Relaxed structures from a DFT study of Si on Hf's site near the interface of amorphous HfO2 on amorphous InGaZn4O7

They can include metastable forms and reference structures, such as a clean host or a free molecule. Learned potentials proposed many of the starting structures, and made any amorphous part.

A periodic cell (Ga22Hf79In22O314SiZn88), relaxed in HSE06:
526
Lattice="11 11 0 -11 11 0 0 0 26.5684" pbc="T T T"
O -6.602 8.617 0.131
O 4.403 8.628 0.098
O -0.03 18.127 0.546
O 2.961 6.492 0.631
O -0.033 7.124 0.555
O 2.955 17.491 0.639
In 1.521 2.529 0.812
In 1.483 13.518 0.843
O -4.217 8.973 0.908
O 6.795 8.976 0.885
O -1.276 9.501 0.892
O -1.263 20.514 0.863
Zn 0.16 10.802 1.036
Zn 0.197 21.796 1.025
Zn -3.649 7.106 1.108
Zn -3.645 18.105 1.099
O -4.826 5.549 1.317
O -4.823 16.552 1.314
O 1.345 4.486 1.434
Zn -8.139 8.384 1.415
Zn 2.864 8.388 1.378
Zn -5.096 12.804 1.426
Zn 5.913 12.789 1.408
O 1.867 9.978 1.462
O -5.825 10.987 1.516
O 5.158 10.98 1.507
O 1.319 15.479 1.464
O -9.14 9.964 1.571
In -3.004 10.515 1.565
In 8.004 10.511 1.56
Zn 4.417 6.015 1.94
Zn 4.419 17.021 1.947
O -0.104 1.608 1.979
O -0.13 12.594 2.01
Zn -0.822 7.924 2.189
Zn -7.664 11.071 2.177
Zn 3.32 11.071 2.164
Zn -0.823 18.929 2.179
O -3.182 12.439 2.281
O 7.837 12.431 2.281
O -8.35 12.882 2.45
Zn -5.444 9.169 2.495
Zn 5.562 9.167 2.458
O 2.626 12.873 2.475
O 5.402 14.225 2.581
O -5.612 14.25 2.578
Ga -1.674 2.357 2.739
O -2.1 4.115 2.69
Zn -4.08 4.362 2.699
O -2.11 15.123 2.685
Zn -4.087 15.374 2.705
O -2.561 7.235 2.785
O -6.738 7.818 2.84
O 4.255 7.832 2.812
Ga -1.694 13.364 2.756
O -2.562 18.247 2.778
Zn 1.484 5.173 3.195
Zn 1.484 16.169 3.219
O 3.461 5.455 3.615
O -3.924 9.955 3.564
O 7.055 9.956 3.558
O 3.467 16.44 3.618
Zn 1.003 1.847 3.686
O 0.119 6.483 3.676
Zn 0.987 12.854 3.72
In -7.255 14.221 3.741
In 3.744 14.215 3.732
O 0.117 17.484 3.656
O -0.718 9.15 3.927
O -0.715 20.151 3.911
O -6.98 10.553 4.013
O 3.97 10.57 4.015
In -1.96 5.694 4.129
In -1.967 16.704 4.12
O 1.738 3.535 4.417
Zn -2.774 8.66 4.421
Zn 8.224 8.686 4.446
Zn -5.186 11.218 4.403
Zn 5.771 11.215 4.377
O 1.739 14.533 4.44
O -1.014 1.858 4.473
Ga 3.688 7.121 4.501
O -1.034 12.873 4.487
Ga 3.689 18.097 4.53
O -3.917 4.875 4.622
O 2.204 8.331 4.603
O -3.922 15.87 4.628
O 2.213 19.322 4.608
Zn -0.853 10.933 4.709
Zn 10.165 10.924 4.713
Ga 0.414 7.923 4.792
Ga 0.418 18.923 4.765
O -5.973 13.062 5.026
O 5.016 13.072 5.032
O -9.701 11.294 5.059
O 1.271 11.297 5.098
Ga -8.247 10.021 5.162
Ga 2.729 10.027 5.185
Zn -4.641 14.359 5.509
Zn 6.372 14.354 5.491
O -2.728 7.184 5.673
O -5.946 7.389 5.707
O 5.046 7.399 5.686
O -2.746 18.178 5.667
O -0.982 15.935 5.85
Zn 1.017 4.659 5.915
O -0.985 4.937 5.868
Zn 1.014 15.651 5.931
Zn -1.436 3.029 6.076
Zn -4.478 6.137 6.089
O -2.095 10.443 6.1
O 8.885 10.373 6.067
Zn -1.45 14.041 6.089
Zn -4.497 17.134 6.084
O 2.282 6.034 6.395
O -4.951 10.832 6.39
O 6.004 10.841 6.366
O 2.305 17.029 6.372
Ga 1.196 1.325 6.621
O 0.056 7.929 6.585
O 0.047 18.89 6.551
Ga 1.187 12.318 6.665
O -3.237 13.425 6.743
O 7.772 13.396 6.705
Zn -5.646 8.983 6.782
Zn 5.344 8.984 6.764
Zn -6.312 12.261 6.756
Zn 4.674 12.305 6.765
O 0.457 2.961 6.901
O -7.669 9.527 6.871
O 3.299 9.513 6.892
Ga 7.688 11.489 6.898
O 0.436 13.948 6.932
O -5.665 15.513 6.905
O 5.356 15.508 6.892
Ga -3.303 11.519 6.983
In -1.552 6.551 7.331
Zn -0.865 9.563 7.349
In -1.565 17.536 7.313
Zn -0.819 20.524 7.339
O -8.14 12.13 7.369
O 2.86 12.127 7.405
Zn 3.676 5.274 7.499
Zn 3.694 16.274 7.492
O 0.081 0.27 7.639
Zn 1.934 7.588 7.609
Zn 1.928 18.572 7.586
O 0.189 11.214 7.752
O -3.387 5.545 8.014
O -3.401 16.508 8
O -4.679 8.346 8.399
O 6.325 8.326 8.367
Ga -8.347 10.425 8.447
In -4.438 14.638 8.433
In 6.565 14.679 8.434
Ga 2.655 10.435 8.478
O -5.721 12.987 8.455
O 5.253 13.016 8.505
Zn 0.593 3.844 8.701
O -0.338 5.551 8.748
O -1.638 8.377 8.735
O 7.702 11.232 8.704
Zn 0.647 14.854 8.726
O -0.361 16.515 8.716
O -1.613 19.347 8.727
O -3.096 11.264 8.766
O 1.422 20.055 8.775
O 2.56 4.106 8.947
O 3.504 6.853 8.905
O 1.512 9.018 8.902
O 2.613 15.118 8.913
O 3.495 17.885 8.898
Zn -7.696 13.323 9.169
Zn 3.334 13.329 9.207
Ga 0.189 0.885 9.38
Zn 4.616 8.347 9.476
Zn -6.392 8.371 9.516
Ga 0.271 11.889 9.475
O -6.887 10.229 9.633
O 4.209 10.246 9.592
Zn 5.776 11.497 9.57
In -4.312 17.432 9.612
O -0.444 2.542 9.727
In -4.259 6.486 9.65
O -9.012 11.76 9.73
In 7.725 9.315 9.77
In -3.345 9.395 9.787
O 2.079 11.761 9.833
O -0.294 13.557 9.831
Zn -5.487 11.671 9.871
O 5.376 15.897 10.04
O -5.689 15.869 10.087
In -0.119 8.882 10.24
O 10.088 10.806 10.322
Zn 8.294 12.349 10.336
In -0.056 19.894 10.278
Zn -2.796 12.374 10.404
O -3.691 14.128 10.428
O 7.368 14.107 10.381
In 3.334 16.475 10.447
Ga -0.77 16.871 10.441
In 3.274 5.453 10.465
Ga -0.714 5.87 10.489
O -0.784 10.827 10.464
O -2.558 6.086 10.904
O -4.961 8.011 10.911
O 6.041 7.959 10.868
O -6.807 12.924 10.921
O -2.61 17.099 10.863
O 0.498 18.054 11.034
O 0.512 7.104 11.077
O -4.134 10.996 11.086
O 6.946 10.952 11.055
O 4.065 13.114 11.061
Zn -5.524 14.322 11.416
Zn 5.595 14.327 11.369
O -2.113 8.86 11.464
In 3.364 11.004 11.532
In -7.88 11.1 11.536
O -2.083 19.827 11.475
Zn -2.545 4.217 11.604
Zn -2.639 15.265 11.644
Zn -0.203 2.531 11.699
O -0.52 4.485 11.728
O -0.637 15.527 11.717
O -9.433 9.667 11.833
Zn -0.286 13.599 11.791
O 1.659 9.848 11.975
O 3.697 6.889 12.103
Zn 2.047 7.998 12.119
O 2.282 15.629 12.064
O 3.757 17.87 12.122
Zn 2.08 18.855 12.056
O 2.309 4.546 12.159
Zn -1.615 10.607 12.23
Zn 9.381 10.596 12.196
O 9.083 12.582 12.2
O -1.99 12.594 12.284
Zn 2.716 13.695 12.383
O 1.123 1.395 12.452
Zn -2.722 7.385 12.537
Zn -2.745 18.35 12.517
Ga -5.864 8.037 12.623
Ga 5.165 7.96 12.57
O -6.402 9.839 12.6
O 4.742 9.752 12.568
Zn 2.488 2.683 12.796
Zn -4.702 10.838 12.941
Zn 6.406 10.764 12.908
O 1.007 12.867 13
Zn 0.548 16.455 13.019
Zn 0.598 5.456 13.077
O -6.02 14.99 13.23
O 5.187 15.051 13.156
O 6.498 6.997 13.443
O -7.311 12.121 13.447
O -2.767 4.083 13.531
Zn 3.504 5.329 13.533
O -4.472 7.07 13.462
Zn -10.025 10.774 13.518
O 3.706 11.957 13.475
O 6.498 12.634 13.645
O -2.918 15.105 13.564
Zn 3.529 16.158 13.574
O 1.397 7.188 13.743
Zn 1.043 10.911 13.67
Ga 8.238 13.24 13.74
O 1.396 18.16 13.726
O -1.415 6.641 13.838
O -4.554 12.656 13.838
O -1.464 17.653 13.833
O -0.797 20.928 13.836
O -0.798 9.993 13.866
Ga -2.81 13.271 13.853
Zn -4.45 5.1 13.968
Zn -4.621 16.032 14.088
Zn -0.267 8.145 14.301
O -3.86 9.637 14.268
O 7.192 9.588 14.305
Zn -0.27 19.092 14.322
O 2.987 14.255 14.362
Zn 4.111 10.328 14.622
Zn -6.993 10.359 14.595
Hf 4.825 13.276 14.628
O -0.063 15.289 14.612
O -6.519 8.299 14.679
O 4.538 8.304 14.74
Hf -6.286 13.284 14.749
O 2.516 3.042 14.763
O 0.196 4.426 14.807
O 2.181 9.844 14.923
O -8.94 10.002 14.977
O 9.161 12.335 14.997
Hf 1.18 13.762 15
O -1.757 12.512 15.147
O 3.162 5.888 15.344
Hf -1.74 16.26 15.293
Hf 2.583 18.728 15.332
Hf -1.675 5.314 15.365
Hf 2.567 7.84 15.37
Hf -2.277 10.347 15.351
Hf 8.802 10.269 15.401
O 3.116 16.815 15.419
Hf -4.483 7.844 15.539
Hf 6.547 7.884 15.51
Si 1.175 3.383 15.628
O -3.682 5.885 15.627
O -3.741 16.922 15.646
O 0.919 11.963 15.664
O -6.244 11.713 16.033
O 4.9 11.744 15.984
O 5.151 14.804 16.001
O -5.849 14.879 15.991
O 0.641 7.977 16.128
O -2.527 8.347 16.074
O 0.685 18.884 16.12
O -2.462 19.318 16.135
O -2.665 3.747 16.153
O -2.789 14.757 16.209
O 0.236 2.234 16.28
O -0.769 10.023 16.608
O -3.456 11.46 16.577
O -0.584 21.023 16.6
O 7.75 11.376 16.728
O 1.914 14.383 16.81
O -5.642 6.587 16.95
Hf 1.288 10.343 16.88
Hf -1.947 2.061 17.021
O 1.838 3.96 17.009
O 5.278 6.551 17
O -5.101 9.113 17.019
O 5.946 9.108 17.025
Hf -9.591 10.18 17.002
Hf 3.61 5.008 17.126
O -1.173 6.069 17.139
O -8.036 8.761 17.103
Hf 3.462 15.709 17.118
O -1.198 17.003 17.053
O 2.898 8.803 17.178
Hf -2.232 13.067 17.196
Hf -4.316 4.581 17.352
Hf -0.896 8.077 17.45
Hf -4.316 15.702 17.396
Hf -0.804 18.95 17.495
Hf -5.145 11.082 17.681
Hf 5.937 11.118 17.671
O -9.036 11.83 17.862
O -0.726 14.51 18.031
O 1.973 11.736 18.089
O -0.786 3.581 18.245
Hf -6.49 7.923 18.171
Hf 4.504 8.031 18.18
O 7.378 13.741 18.207
O -0.832 12.037 18.293
O -3.71 13.862 18.315
O -0.852 1.006 18.398
Hf 0.895 2.423 18.449
O 3.028 17.263 18.362
O 3.067 6.365 18.493
Hf 0.936 13.34 18.508
O 4.938 15.241 18.479
O -6.045 15.293 18.498
O 0.34 9.407 18.628
O 0.601 20.192 18.644
O -3.347 5.745 18.691
O -3.284 16.842 18.719
O -2.24 8.675 18.914
O 4.705 9.966 18.906
O -6.31 9.911 18.959
O -3.519 11.277 19.037
O -2.118 19.662 18.951
Hf -1.484 5.163 19.247
O 7.361 11.16 19.172
O -5.886 12.52 19.207
O 5.121 12.545 19.209
O 2.317 14.836 19.236
Hf -1.4 16.107 19.168
O 0.183 17.631 19.159
O 2.29 3.796 19.403
O 0.321 6.869 19.371
Hf -1.638 10.624 19.568
Hf 9.261 10.652 19.613
O -5.354 7.461 19.837
O 5.65 7.487 19.826
Hf -6.799 14.285 20.087
Hf 4.179 14.259 20.094
Hf 1.812 16.695 20.087
Hf 1.814 5.672 20.188
Hf 7.17 13.02 20.236
Hf 7.691 7.714 20.299
Hf -3.342 7.772 20.337
Hf -3.779 13.004 20.319
O -2.437 3.695 20.433
Hf 1.057 8.772 20.38
O -2.336 14.63 20.377
O 0.56 2.051 20.487
Hf 4.37 10.998 20.546
O 0.633 12.999 20.502
Hf 1.152 19.934 20.521
O 2.404 10.31 20.576
O -8.611 10.488 20.555
Hf -6.619 11.024 20.564
O 2.709 18.601 20.668
O -0.128 4.727 20.815
O 2.669 7.571 20.838
O -2.011 12.128 20.844
O -0.059 15.661 20.759
O 8.907 12.177 20.866
O -2.035 17.392 20.941
O -2.065 6.455 20.96
O -0.179 21.399 21.035
O -0.133 10.332 21.052
O -5.076 14.436 21.111
O 5.888 14.419 21.116
O -7.611 12.742 21.181
O 3.326 12.681 21.153
O 3.574 16.029 21.188
O 3.605 5.028 21.266
O -2.653 9.532 21.29
O 8.334 9.53 21.313
O -4.834 11.548 21.45
O 6.121 11.582 21.474
Hf -1.056 2.784 21.575
Hf -0.979 13.742 21.57
Hf -6.306 7.388 21.675
Hf 4.709 7.355 21.677
O 4.739 9.444 21.843
Hf 1.583 11.719 21.828
Hf -9.417 11.912 21.826
O -6.3 9.465 21.876
O -0.051 18.968 22.041
O -0.035 7.962 22.065
O -4.309 8.022 22.188
O 6.722 7.988 22.159
O 1.397 16.928 22.308
O 1.399 5.864 22.369
Hf -0.813 5.925 22.511
Hf -0.793 16.886 22.466
O -5.235 5.902 22.638
O 5.792 5.892 22.658
Hf -4.428 10.069 22.744
Hf 6.592 10.061 22.698
O -3.133 13.534 22.677
O 7.885 13.57 22.74
O 1.694 3.128 22.88
O -9.41 9.683 22.907
Hf -1.093 9.858 22.867
O -0.15 12.162 22.938
Hf -1.104 20.88 22.856
O -0.159 1.159 22.976
O 1.573 9.732 23.01
O 1.753 14.26 22.961
Hf -4.449 15.067 22.977
Hf 6.549 15.075 22.97
Hf 2.963 15.693 23.137
O -0.707 3.948 23.24
Hf 2.906 4.575 23.161
O -0.689 14.935 23.207
O 3.633 7.34 23.391
Hf 1.601 7.698 23.408
O 3.569 18.262 23.351
O -2.725 5.499 23.454
O -2.703 16.487 23.459
Hf 1.528 18.686 23.45
O -2.711 10.872 23.563
O 8.292 10.894 23.568
O -6.375 14.469 23.623
O 4.627 14.501 23.631
O -8.512 11.931 23.716
O -2.133 8.245 23.773
O 2.37 11.986 23.769
O -2.141 19.278 23.789
Hf -3.891 7.092 24.106
Hf -3.873 18.093 24.089
O -5.264 11.589 24.234
O 5.736 11.612 24.245
Hf 0.471 2.49 24.508
O 0.001 6.742 24.48
O -4.946 8.9 24.514
O 6.084 8.914 24.488
Hf 0.551 13.479 24.482
O -0.033 17.727 24.48
Hf -3.216 12.506 24.651
Hf 7.75 12.517 24.654
O -0.185 20.675 24.729
O 2.491 5.667 24.835
O -0.247 9.713 24.774
Hf -6.914 12.861 24.848
Hf 4.058 12.89 24.845
Zn -1.888 4.155 24.926
Hf -9.142 10.444 24.915
Zn -1.854 15.144 24.899
O 2.453 16.695 24.853
Hf 1.836 10.431 24.995
O -3.816 14.563 24.973
O 7.172 14.594 24.989
O -1.442 13.1 25.111
O -1.471 2.107 25.167
O 2.188 19.448 25.233
O -5.399 6.133 25.253
O 5.626 6.128 25.259
O 2.141 8.406 25.251
O 2.381 2.923 25.502
Hf -7.089 7.174 25.461
Hf 3.935 7.162 25.454
Hf -1.125 8.103 25.644
O 2.398 13.918 25.584
Hf -1.137 19.11 25.645
O -0.022 4.135 25.748
O 3.666 11.029 25.739
O -0.01 15.11 25.742
O -7.34 11.026 25.772
O -2.796 7.019 25.911
O -2.788 18.008 25.908
O 0.857 0.885 26.011
Hf 5.568 10.198 26.045
O 0.833 11.896 26.044
Hf -5.439 10.185 26.08
O -3.71 11.389 26.307
O 7.277 11.404 26.323
Zn -5.083 15.403 26.261
Zn 5.896 15.406 26.267
Hf 1.109 5.668 26.376
O -5.907 13.612 26.381
O 5.094 13.607 26.373
Hf 1.094 16.641 26.402
